First-principles data

* Zr4NS, (110) film, about 8 Å thick ({100} on the underlying tetragonal axes), with Se for the outermost S: PBEsol ⟨dNN⟩ 2.258 angstrom, z_max − z_min of the atomic positions 7.071 angstrom, distance from a substituted site to the nearest host atom in the film 2.629 angstrom
* Ga2IrZr [Cmcm]: PET-OMAD-S (machine-learned potential) bulk modulus B0 151 GPa
* As2GeTe4 [R-3m], substitutional Re impurity at the Te site (Re(Te)) (3-fold site), 1 out of 16: HSE06 theoretical largest spacing between adjacent energy levels near the Fermi level 0.452 eV, theoretical E_LUMO − E_HOMO 0.000 eV
* Rh2Pd13 [P-1], (010) surface, 11.6 Å film: HISS (remark: doubtful: it includes the strain energy of another functional's geometry) surface energy per unit area 1.60 J m⁻²